DFT results

formula & symmetry & system & method & result \\
\hline
HfLi$_{2}$Cs$_{2}$Se$_{4}$ & C222 & Ba substituting for Cs ($\mathrm{Ba_{Cs}}$), 1-in-8 replacement & r²SCAN & M$_{tot}$ per cell 1 μB; largest local magnetic moment (spin contribution) 0.182 μB \\
LaNiZn & P-62m & - & GGA-PBEsol & average DOS within approximately ±0.4 eV of the Fermi level 0.670 states/eV per atom \\
Zn$_{3}$Cd$_{3}$S$_{4}$Se$_{2}$(1 0 0) surface & C2 & slab thickness = 6.0 Å & EV93 & computed lowest direct bandgap 2.259 eV \\
SrPb4Se5 & Immm & (010) surface, 6.1 Å film & HSE & ionization energy 4.6 eV \\
TiHf$_{6}$N$_{7}$ & R$\bar{3}$m & O substituting for N ($\mathrm{O_{N}}$) (site 2 of 4), 4.76% O doping & r²SCAN & lattice parameter a 3.181 Å; c-axis lattice parameter 54.34 Å; average distance from the impurity site to the 6 nearest atoms 2.356 Å; relative change in mean atomic volume 0.188 % \\
IrAs3 & Im-3 & Pb substituting for As, 1 in 24 & r²SCAN & lattice parameter a 8.565 Å; average distance from the impurity site to the 4 nearest atoms 2.659 Å; relative change in mean atomic volume 1.819 % \\
Ga$_{5}$AgCa$_{6}$(0 1 0) surface & Cmmm & slab thickness = 7.7 Å & HSEsol & computed electronic band gap 0.0 eV \\
Ga$_{2}$In$_{3}$Te$_{5}$(1 0 0) surface & C2/m & slab thickness = 10.9 Å & HSE & WF 4.4 eV \\